Formula  Space group  Case  Method  Result
CdZn2O3  Cc  (010) surface, 15.1 Å film  r2SCAN  theoretical smallest direct gap 0.827 eV
Li4Nb4S7O  Cm  -  r2SCAN  mean atomic volume 15.1 A^3/atom
Na2HgF4  C2/m  (010) surface, 8.5 Å film  HSE06  theoretical E_gap 3.88 eV
AgInS2(100)  Pmn2_1  10.3 Å thick film  BEEF-vdW  CBM depth below vacuum 4.93 eV